ScPt5Sb (scandium platinum antimonide) (P4/mmm); PBEsol; E_form -0.75 eV atom⁻¹
Ta3W2Ru intermetallic (Cmmm); BEEF-vdW (remark: doubtful: it includes the strain energy of another functional's geometry); E_form -0.22 eV atom⁻¹
NiCoSi (P4/nmm); MACE-MPA-0 (machine-learned potential); E_form -0.40 eV atom⁻¹
YPd2Al3 intermetallic (P6/mmm); PBEsol+D3(BJ)-ATM; E_form -0.87 eV atom⁻¹
NbCoNiAl intermetallic (P-43m); WC (remark: doubtful: it includes the strain energy of another functional's geometry); E_form -0.43 eV atom⁻¹
Li6H2ClF3 (Cm); HSE06; E_form -1.91 eV atom⁻¹
CuNi2Se4 (C2/m); LDA (remark: doubtful: it includes the strain energy of another functional's geometry); E_form -0.24 eV atom⁻¹
MnIr2Zn intermetallic (R-3m); r2SCAN; E_form -0.35 eV atom⁻¹